Calculated properties

At the PET-OMAD-S (machine-learned potential) level, Zn₅MgS₅Se (Cm) shows a formation energy of -0.89 eV per atom.
At the r2SCAN+SOC level, ordered In₀.₈Ga₀.₂As (I-4) shows a formation energy of -0.40 eV per atom.
Measurements on HgO (Pnma) find a formation enthalpy of -90.83 kJ/mol (yellow, orthorhombic, 298 K). According to LDA, montroydite (HgO) (Pnma) (remark: doubtful: it includes the strain energy of another functional's geometry) has a formation energy of -0.52 eV per atom.
At the MACE-MPA-0 (machine-learned potential) level, CaCoRuGe2 (I-4m2) shows a formation energy of -0.51 eV per atom.
According to PBEsol, Al₄InPtY (P4/mmm) has a formation energy of -0.61 eV per atom.
According to PBEsol, InB₃N₄ (Pm) has a formation energy of -0.56 eV per atom.
In the lab, AuIn (phase not stated) shows a formation enthalpy of -10.8 kcal/mol (298.15 K). According to RPA@r2SCAN, AuIn (P63/mmc) has a formation energy of -0.22 eV per atom.
At the HSE06 level, Li6PO5Cl (F-43m) shows a formation energy of -2.31 eV per atom.
At the HSE06 level, Lu₃TeS₂ (P-3m1) shows a formation energy of -1.73 eV per atom.
At the HSE06 level, GaPd₅Se (P4/mmm) (remark: doubtful: it includes the strain energy of another functional's geometry) shows a formation energy of -0.55 eV per atom.
According to PET-OMAD-S (machine-learned potential), AlGaIn₂SbP₃ (Pm) has a formation energy of -0.26 eV per atom.
According to PET-OMat-S (machine-learned potential), CuYP₂ (I-4m2) has a formation energy of -0.83 eV per atom.
According to PET-OMat-S (machine-learned potential), In2AuAlSb2P2 (P1) has a formation energy of -0.11 eV per atom.
At the r²SCAN level, W₂TaNbSi₂ (Fmm2) shows a formation energy of -0.37 eV per atom.
According to PBEsol, Ga₅N₄As (Imm2) has a formation energy of -0.36 eV per atom.
At the LDA level, Pt2Mo-type VNi2 (Immm) (remark: doubtful: it includes the strain energy of another functional's geometry) shows a formation energy of -0.27 eV per atom.